First-principles data

crystal; space group; case; method; remark; result
La2Ni3Zn5; P-4m2; neutral Ni vacancy (4-fold site), 30-atom cell, from the pure elements; DFT (LDA); doubtful: it includes the strain energy of another functional's geometry; E_form 1.04 eV
ZrTaCo4; F-43m; -; PBEsol+DMFT; -; "largest paramagnetic-state d-shell local moment at long times 0.270 μ_B; largest unscreened (instantaneous) d-shell local moment 1.497 μ_B"
Mg3BN3 (magnesium boronitride); P4/mmm, No. 123; (110) slab, 6.5 Å slab; DFT-HSE06; -; theoretical band gap Eg 1.65 eV
FeB-type zirconium monogermanide; -; Sb replacing Ge, 1 out of 16; DFT-PBEsol; -; substitution energy 1.08 eV
NbHf8C6; C2/m, No. 12; -; DFT-HSE06; -; theoretical band gap Eg 0.00 eV
AuGaSe2; Pna21; (010) surface, 4.3 Å film; DFT-PBEsol; -; valence band maximum below the vacuum level 5.75 eV
Ag2PtY; I4/mmm, No. 139; (100) slab, 8.0 Å slab; r²SCAN+SOC; -; theoretical band gap Eg 0.00 eV
InSeS; Cm; -; DFT (LDA); -; cell volume per atom 23.2 Å³ per atom
PdPt2Fe3; P2/m, No. 10; -; DFT-PBEsol; -; "lattice parameter a 4.577 Å; b lattice parameter 2.678 Å; unit cell dimension c 6.522 Å; calculated density 13.80 g cm⁻³; mean nearest-neighbour distance 2.633 Å; β (conventional cell) 91.19 °"
Zn12SiGe5O24; P1, No. 1; -; DFT-HSE06; doubtful: it includes the strain energy of another functional's geometry; ΔE_mix vs. R-3 Zn2SiO4 and R-3 Zn2GeO4 1.486 meV per atom
MnBaAs2O8; C2/m, No. 12; -; DFT-PBEsol; not the ground state; net magnetization 0.25 μ_B/atom
GaCo6Sc8Ge; I4/mmm, No. 139; -; rMS-RPBEl; -; "N(E) within ~0.4 eV of EF 0.393 states/eV per atom; spin polarisation of the electronic states near the Fermi level 24.84 %; highest spin magnetic moment among all atomic sites 1.053 μ_B"
TlNi2Se2; I4/mmm, No. 139; (101) slab, 11.0 Å slab; rVV10; doubtful: it includes the strain energy of another functional's geometry; E_surf 0.55 J m⁻²
WHf2Si2; P4/mbm, No. 127; (100) slab, 13.2 Å slab; PET-OMat-S (machine-learned potential); -; E_surf 2.46 J m⁻²
Mo3TaSe6Te2; P-6m2, No. 187; In replacing Mo (site 1 of 2), 1 out of 12; HSE06+D3(BJ); doubtful: the cells may differ in a second way, such as a distortion that only some of them made, so their differences needn't come from the stated change; N(E) within ~0.4 eV of EF 0.334 states/eV per atom
ZrAgGe2; P4/nmm; -; DFT-PBEsol; -; cell volume per atom 17.5 Å³ per atom
Zn4Cu2Y3; C2/m, No. 12; (110) slab, 7.9 Å slab; r²SCAN+SOC; -; workfunction 3.62 eV
Zn2AgPd; P4/mmm, No. 123; -; DFT-PBEsol; -; "C13 127.8 GPa; C33 134.4 GPa; C44 68.59 GPa; Hill-averaged Poisson ratio 0.388; longitudinal sound velocity vl (polycrystalline) 4.215 km/s; polycrystalline transverse sound velocity 1.803 km/s"
Ni14MoV; Imm2, No. 44; -; DFT-PBEsol; -; cell volume per atom 10.7 Å³ per atom
ZrSnBr6; R-3, No. 148; S replacing Br, 1 out of 24; DFT-r2SCAN; -; "lattice parameter a 6.846 Å; unit cell dimension c 18.89 Å; ⟨d⟩ from the doped site to its 2 NNs 2.462 Å; volume change per atom -1.906 %"
Zn4Cd2S3Se3; Pm, No. 6; Sb replacing Se (site 2 of 3), 1 out of 6; DFT-HSE06; doubtful: the run may have ended in a false, metastable or unconverged electronic or spin state; "theoretical largest Eg near the Fermi energy 0.758 eV; total spin moment ms of the cell 0.000 μ_B; highest spin magnetic moment among all atomic sites 0.000 μ_B"
scheelite-type holmium vanadate; -; (001) slab, 11.1 Å slab; HSE12s; -; net magnetization 0.67 μ_B/atom
eta-Ti3N2; -; -; DFT-PBEsol; -; "N(E) within ~0.2 eV of EF 0.529 states/eV per atom; G_VRH 98.76 GPa; Hill-averaged Young's modulus 256.9 GPa; C11 414.9 GPa; C12 86.66 GPa; C13 127.4 GPa"
Pd6NiAl2; -; (001) film, about 12 Å thick ({110} on the underlying tetragonal axes), with Ga for the outermost Al; DFT-r2SCAN; -; workfunction 4.82 eV